A calcium atom occupying a strontium lattice site in SrMg₂Pd (Cmcm) (1 out of 8) was studied in r2SCAN, where its DOS within ~0.4 eV of EF equals 0.522 states/eV per atom.